Calculated properties

| Compound | Space group | Case | Method | Remark | Result |
|---|---|---|---|---|---|
| Ca₃Zn₃Te₂O₁₂ garnet | - | - | r²SCANh | without LO-TO splitting | highest zone-center phonon 781 cm⁻¹ |
| K2NiF4-type Sr₂CrO₄ | - | element: Cr | PBEsol+U+V (U and V by linear response) | - | largest moment of an atom by PBEsol+U+V 1.71 μB |
| IrTe₆Cl₃ | R3̄c, no. 167 | - | HSE06+D3 | - | formation energy -0.43 eV per atom |
| (310)-oriented half-Heusler MnAuSn surface | - | - | DFT (r2SCAN) | - | surface energy 1.10 J/m² |